Task: estimate the SG4 result for the (110) surface of Sr3Cu4Al2 (C2/m) (16.0 Å film) (remark: doubtful: it includes the strain energy of another functional's geometry).
Answer: surface energy 1.05 J/m2